Crystal; Space group; Case; Functional; Average DOS within approximately ±0.2 eV of the Fermi level [states/eV per atom]; DOS spin polarization near E_F [%]; Highest spin moment of any atom [Bohr magnetons]
Hf2CoNi6; C2/m; (001) surface, 17.8 Å film; DFT-HSE06; 0.386; -16.11; 1.927